DFT results

Al₃NiSc₃Si₂ in P6̄2m / PET-OMat-S (machine-learned potential) (remark: without LO-TO splitting) / highest phonon wavenumber at q = 0 (without LO–TO splitting): 362 cm⁻¹
SnCu₂SrSb₂ in P3̄m1, point defect P_Sb, 1 in 8 / DFT-r2SCAN / substitution energy: -0.24 eV
ilmenite-type zinc metatitanate in R3̄ / DFT-HSE06 / calculated maximum bandgap in the neighbourhood of the Fermi energy: 4.771 eV / calculated gap between the highest occupied and lowest unoccupied levels: 4.771 eV; vs measured: band gap 3.1 eV
AgFe₅Ge₂ in P4̄m2, middle pair / DFT-PBEsol / near-Fermi-level density of states (DOS, window half-width ≈ 0.4 eV): 0.722 states/eV per atom / spin polarization near the Fermi level: -19.25 % / total spin moment ms of the cell: 19.07 μ_B / largest single-site spin moment (m_max): 2.548 μ_B
molybdenum diphosphide in Cmc2₁, point defect Cr_Mo, 1 in 12 / DFT-r2SCAN / near-Fermi-level density of states (DOS, window half-width ≈ 0.4 eV): 0.172 states/eV per atom
Cu₅Ru in Pm / DFT-r2SCAN / Debye temperature (elastic): 364.8 K
TiSiSb(100) surface in P4/nmm, 7.2 Å film / PET-OMAD-S (machine-learned potential) / surface energy γ: 1.52 J/m2
Al₄CuCo₂Ru in C2/m, point defect Ir_Co, 1 in 8 / DFT-r2SCAN / substitution energy: -0.94 eV
Sn₇Ni₃ in Im3̄m, point defect Vac_Sn⁰ (7-fold site), 40-atom cell, Sn-rich / DFT-PBEsol (remark: doubtful) / ΔEf: -0.01 eV
Al₄Ir₅Ta in P4/mmm, point defect Nb_Ta, 1 in 4 / MS-B86bl / near-Fermi-level density of states (DOS, window half-width ≈ 0.4 eV): 0.203 states/eV per atom
Fe2Ni3 in C2/m / MACE-MPA-0 (machine-learned potential) / bulk modulus B: 187 GPa
CaMg5La4 in P4/mmm / SevenNet-l3i5 (machine-learned potential) / Voigt–Reuss–Hill shear modulus: 8.77 GPa / Young's modulus (Voigt–Reuss–Hill average): 24.19 GPa / elastic stiffness c11: 36.54 GPa / elastic stiffness c12: 31.71 GPa / elastic stiffness c13: 31.82 GPa / elastic stiffness c33: 37.91 GPa
In₄AgCu₃Hf₄Mg₄ in P4̄3m / BEEF-vdW (remark: doubtful: it includes the strain energy of another functional's geometry) / E_form: 0.01 eV atom⁻¹
AgNa₄I₅ in R3̄m / HSE12 / calculated band gap: 4.06 eV
LiCd2GaSe4 in I-42m / MACE-MPA-0 (machine-learned potential) / elastic stiffness c44: 22.66 GPa / highest phonon frequency at q = 0 for the cell used in the calculation: 298.0 cm⁻¹ / Poisson's ratio (Voigt–Reuss–Hill average): 0.314 / longitudinal sound velocity vl (polycrystalline): 3.451 km/s / polycrystalline shear wave velocity: 1.795 km/s / Debye temperature (elastic): 199.1 K
MgCu2SnTe4 in P-42m, I substituting for Te, 1 in 16 / DFT-r2SCAN / unit cell dimension a: 6.243 Å / lattice constant c: 6.237 Å / average nearest-neighbor distance at the 4-coordinate dopant site: 2.904 Å / per-atom volume change ΔV/V0: 1.381 %